Computed values

## gaseous InMe3(NH3), name: amminetrimethylindium
ωB97X-D3(BJ) results
Hirshfeld charge on the In atom: 0.49 e
Hirshfeld charge on each methyl ligand: -0.24 e
Hirshfeld charge on the ammine ligand: 0.23 e

## gaseous InMe2(CH2SiMe3)⁻, doublet, anion of: dimethyl(trimethylsilylmethyl)indium
ωB97X-D3(BJ) results
Hirshfeld charge on the In atom: 0.12 e
Hirshfeld charge on each methyl ligand: -0.34 e
Hirshfeld charge on the trimethylsilylmethyl ligand: -0.44 e
Hirshfeld spin population on the In atom: 0.73
Hirshfeld spin population on each methyl ligand: 0.09
Hirshfeld spin population on the trimethylsilylmethyl ligand: 0.09

## gaseous InH3(AsH3), name: (arsine)trihydridoindium
ωB97X-D3(BJ) results
Hirshfeld charge on the In atom: 0.25 e
Hirshfeld charge on each lone H on the central In: -0.16 e
Hirshfeld charge on the arsine ligand: 0.24 e

## gaseous InMe2(hfac)⁻, doublet, anion of: (hexafluoroacetylacetonato)dimethylindium
ωB97X-D3(BJ) results
Hirshfeld charge on the In atom: 0.63 e
Hirshfeld charge on each methyl ligand: -0.25 e
Hirshfeld charge on the hexafluoroacetylacetonato ligand: -1.13 e
Hirshfeld spin population on the In atom: 0.01
Hirshfeld spin population on each methyl ligand: 0
Hirshfeld spin population on the hexafluoroacetylacetonato ligand: 0.98

## gaseous InMe(NHtBu)⁺, singlet, cation of: (tert-butylamido)(methyl)indium
ωB97X-D3(BJ) results
Hirshfeld charge on the In atom: 0.87 e
Hirshfeld charge on the methyl ligand: 0.04 e
Hirshfeld charge on the tert-butylamido ligand: 0.09 e

## gaseous In(hmds)⁻, doublet, anion of: (bis(trimethylsilyl)amido)indium
ωB97X-D3(BJ) results
Hirshfeld charge on the In atom: -0.29 e
Hirshfeld charge on the bis(trimethylsilyl)amido ligand: -0.71 e
Hirshfeld spin population on the In atom: 0.83
Hirshfeld spin population on the bis(trimethylsilyl)amido ligand: 0.17

## gaseous InHEt, name: ethylhydridoindium
ωB97X-D3(BJ) results
Hirshfeld charge on the In atom: 0.34 e
Hirshfeld charge on the lone H on the central In: -0.16 e
Hirshfeld charge on the ethyl ligand: -0.17 e
Hirshfeld spin population on the In atom: 0.71
Hirshfeld spin population on the lone H on the central In: 0.11
Hirshfeld spin population on the ethyl ligand: 0.18

## gaseous InMeBr2⁻, doublet, anion of: dibromo(methyl)indium
ωB97X-D3(BJ) results
Hirshfeld charge on the In atom: 0.17 e
Hirshfeld charge on the methyl ligand: -0.28 e
Hirshfeld charge on each Br atom: -0.44 e
Hirshfeld spin population on the In atom: 0.67
Hirshfeld spin population on the methyl ligand: 0.16
Hirshfeld spin population on each Br atom: 0.08

## gaseous InCl2(Me-amd)⁻, doublet, anion of: dichloro(N,N'-dimethylacetamidinato)indium
ωB97X-D3(BJ) results
Hirshfeld charge on the In atom: 0.30 e
least positive Hirshfeld charge on one Cl atom: -0.46 e
most positive Hirshfeld charge on one Cl atom: -0.44 e
Hirshfeld charge on the N,N'-dimethylacetamidinato ligand: -0.41 e
Hirshfeld spin population on the In atom: 0.68
lowest Hirshfeld spin population on one Cl atom: 0.08

## gaseous InMe2(dmae)⁺, doublet, cation of: (2-dimethylaminoethoxo)dimethylindium
ωB97X-D3(BJ) results
Hirshfeld charge on the In atom: 0.63 e
Hirshfeld charge on each methyl ligand: -0.09 e
Hirshfeld charge on the 2-dimethylaminoethoxo ligand: 0.56 e
Hirshfeld spin population on the In atom: 0.01
Hirshfeld spin population on each methyl ligand: 0.01
Hirshfeld spin population on the 2-dimethylaminoethoxo ligand: 0.97

## gaseous InMe2(NCO)⁺, doublet, cation of: (isocyanato)dimethylindium
ωB97X-D3(BJ) results
Hirshfeld charge on the In atom: 0.91 e
least positive Hirshfeld charge on one methyl ligand: 0.06 e
most positive Hirshfeld charge on one methyl ligand: 0.23 e
Hirshfeld charge on the isocyanato ligand: -0.20 e
Hirshfeld spin population on the In atom: 0.12
lowest Hirshfeld spin population on one methyl ligand: 0.08

## gaseous InMe2(SiMe3), name: dimethyl(trimethylsilyl)indium
ωB97X-D3(BJ) results
Hirshfeld charge on the In atom: 0.47 e
Hirshfeld charge on each methyl ligand: -0.21 e
Hirshfeld charge on the trimethylsilyl ligand: -0.05 e

## gaseous InCp⁻, doublet, rearranged, anion of: (cyclopentadienyl)indium
ωB97X-D3(BJ) results
remark: more diffuse functions might bind the anion more; the ion is at best metastable
Hirshfeld charge on the In atom: -0.31 e
Hirshfeld spin population on the In atom: 0.86

## gaseous InMeBr⁻, singlet, anion of: bromo(methyl)indium
ωB97X-D3(BJ) results
Hirshfeld charge on the In atom: -0.07 e
Hirshfeld charge on the methyl ligand: -0.40 e
Hirshfeld charge on the Br atom: -0.53 e

## gaseous InH2(NHMe), name: dihydrido(methylamido)indium
ωB97X-D3(BJ) results
Hirshfeld charge on the In atom: 0.51 e
Hirshfeld charge on each lone H on the central In: -0.14 e
Hirshfeld charge on the methylamido ligand: -0.23 e

## gaseous InBr2I⁺, doublet, cation of: dibromoiodoindium
ωB97X-D3(BJ) results
Hirshfeld charge on the In atom: 0.68 e
least positive Hirshfeld charge on one Br atom: -0.01 e
most positive Hirshfeld charge on one Br atom: 0.04 e
Hirshfeld charge on the I atom: 0.29 e
Hirshfeld spin population on the In atom: 0.01
lowest Hirshfeld spin population on one Br atom: 0.00